DFT results

1. amorphous oxide of In and Zn in the atomic ratio 1:3, In atom (with a share of the trapped electrons; neighbours O at 2.14, 2.15, 2.26 and 2.42 Å; nearest metal In at 2.84 Å; 2.02 Å from the defect) at an O vacancy holding one H (charge -1; as H on metal; the missing O was bonded to 3 In and 1 Zn; nearest metals In at 1.6 Å, In at 2.0 Å, Zn at 2.3 Å, In at 2.7 Å and In at 3.6 Å): r2SCAN (remark: such values missed their lab check, which had only other elements; a learned potential made the glass; it may ionize in a larger cell; metals trap two of the electrons, and in HSE06 such forms are almost never as stable as charge +1; the sign means little, as η is near 1) C_Q(¹¹⁵In) 221 MHz, electric field gradient asymmetry parameter 0.93